First-principles data

At the PBEsol ΔSCF on r2SCAN geometries level, Au_{i} in α-Al2O3 (charge +1, atom: Al with 6 O at 1.80 to 1.94 Å and 2 Al at 2.31 to 2.32 Å, part of the defect) (remark: such values missed their lab check, which had only other elements) shows an Al 2p XPS chemical shift relative to the defect-free host of 0.65 eV.